Calculated properties

crystal	space group	system	lab value	theory	remark	result
A-site-ordered perovskite YMn3Al4O12	-	-	-	PBEsol	not the ground state	maximum site-projected spin moment 3.647 Bohr magnetons
Sr2AgAuO4	C2/m	Na substituting for Sr, 1 in 6	-	optB88-vdW	doubtful: it includes the strain energy of another functional's geometry	ΔE_sub 3.97 eV
Zr8AlIn3	Imm2	-	-	MACE-MPA-0 (machine-learned potential)	-	bulk elastic modulus 101 GPa
trigonal ordered Zr0.5Ti0.5Mn2	P-3m1	(10-10) facet, film thickness 8.3 Å	-	HSE06	-	density of electronic states g(E) within roughly 0.2 eV on either side of the Fermi level 0.628 states/eV per atom
hexagonal Ti6SnSb2	P-62m	(10-10) facet, film thickness 12.4 Å	-	PBEsol	-	density of electronic states g(E) within roughly 0.2 eV on either side of the Fermi level 1.255 states/eV per atom
rhombohedral Sn4BiTe5	R-3m	neutral Bi on the Te site (site 3 of 3), 30 atoms per supercell	-	SOGGA11	-	density of electronic states g(E) within roughly 0.4 eV on either side of the Fermi level 0.366 states/eV per atom
Zn2SnSeS3	Cm	-	-	HSEsol	-	absorption edge at α = 10 μm⁻¹ 3.194 eV; power reflection coefficient at 589 nm 21.20 %; refractive index at a wavelength of 589 nm 2.704; extinction coefficient at 589 nm 0.081; refractive index at a wavelength of 193 nm 2.646; extinction coefficient at 193 nm 1.951
ScZr3In3	-	(0001) film, thickness t ≈ 12 Å (ordered-cell indices)	-	HSE06	-	calculated bandgap 0.00 eV
hexagonal Zr5NiSb3	P63/mcm	Sc substitutional on Zr (8-fold site), site fraction 1/20	-	PBEsol	-	ΔE_sub -0.06 eV
Co3PdNi4	Pmm2	Au substituting for Pd, 1 in 4	-	r2SCAN	-	density of electronic states g(E) within roughly 0.4 eV on either side of the Fermi level 0.995 states/eV per atom; spin polarization near the Fermi level -72.72 %; net magnetic moment of the simulation cell (spin only) 35.23 Bohr magnetons; maximum site-projected spin moment 2.035 Bohr magnetons
monoclinic ordered Hg0.6Zn0.4Te	C2	(100) facet, film thickness 20.0 Å	-	optB88-vdW	-	ionization potential 5.33 eV
tetragonal Hf5Se4	I4/m	(110) facet, film thickness 7.3 Å	-	PBEsol	-	E_vac − E_F 3.50 eV
HoNi4Au	F-43m	-	-	HISS	-	density of electronic states g(E) within roughly 0.4 eV on either side of the Fermi level 0.334 states/eV per atom; spin polarization near the Fermi level -45.29 %; maximum site-projected spin moment 3.854 Bohr magnetons
La2Pd2Sn	-	(100) film, thickness t ≈ 12 Å (ordered-cell indices), Lu substitution at the outermost La sites	-	PBEsol	-	density of electronic states g(E) within roughly 0.2 eV on either side of the Fermi level 0.469 states/eV per atom
Ag2InGa2Sn3	C222	-	-	PBEsol	-	cell volume per atom 21.5 Å3/atom
SnSi2Ge3	Pm	neutral O interstitial, 24-atom cell	-	HSE12s	-	calculated widest DOS gap near the Fermi level E_F 0.521 eV; calculated occupied-unoccupied gap 0.521 eV
tetragonal NaAuC2	P4/mmm	(110) facet, film thickness 5.3 Å	-	HSEsol	-	calculated bandgap 3.04 eV
hexagonal titanium(II) sulfide (TiS)	P-6m2	Al substitutional on Ti, site fraction 1/18	-	PBEsol	-	ΔE_sub 2.77 eV
t-zirconium oxide	-	Pt substitutional on Zr, site fraction 1/16	undoped ZrO2 (tetragonal, P42/nmc): band gap 5.8 eV	PBEsol0	-	calculated widest DOS gap near the Fermi level E_F 4.790 eV; calculated occupied-unoccupied gap 4.790 eV
monoclinic MnAu8Cu2	C2/m	(001) facet, film thickness 12.1 Å	-	PBEsol	-	mean nearest-neighbour (NN) spacing 2.670 Å; slab thickness between the outermost nuclei 11.21 Å; closest atom–atom distance 2.575 Å
trigonal W5Cr3N8	P3m1	Ti substitutional on Cr (site 1 of 3), 16.7% Ti-doped	-	WC	-	density of electronic states g(E) within roughly 0.4 eV on either side of the Fermi level 0.492 states/eV per atom; spin polarization near the Fermi level 19.72 %; net magnetic moment of the simulation cell (spin only) 9.518 Bohr magnetons; maximum site-projected spin moment 1.890 Bohr magnetons
monoclinic ordered Sc0.625Al0.375N	P2/m	Zn substitutional on Al (site 1 of 2), site fraction 1/6	-	HSE06	-	calculated widest DOS gap near the Fermi level E_F 1.518 eV; calculated occupied-unoccupied gap 0.000 eV
Cu2ZrSTe2	P-1	neutral Te vacancy (4-fold site), 24-atom cell	-	r2SCAN	-	net magnetic moment of the simulation cell (spin only) 2 Bohr magnetons; maximum site-projected spin moment 0.591 Bohr magnetons
Li2NiO3	C2/m	(010) surface, 8.4 Å film	-	HSE06	-	net spin moment 0.17 μB per atom